DFT results

crystal; system; theory; remark; activation barrier from the adsorbed reactant [eV]
reaction dmap* → CH3N(CH3)CH2C(CH3)O* + H* on Ni(111); dmap: 1-dimethylamino-2-propoxide; optB88-vdW//rev-vdW-DF2; the same calculation in rev-vdW-DF2 missed its lab check; 0.97
reaction CHCHC* → C2H2* + C* on Al-terminated θ-CuAl2(001); -; RPBE//rev-vdW-DF2; -; 1.24
the reaction (EtCp)* → cyclo[C(CH2CH3)CCHCHCH]* + H* on Ru(10-15); -; rev-vdW-DF2; this method missed its lab check; 0.51
O elimination from cyclo[CH(O)CHCHCHCHCH]* to give C6H6* and O* on the (111) facet of Mo; -; r2SCAN+rVV10//rev-vdW-DF2; the same calculation in rev-vdW-DF2 missed its lab check; 0.32